First-principles data

RuAl₆ in No. 63; GGA-PBE; average volume per atom 15.9 Å³ per atom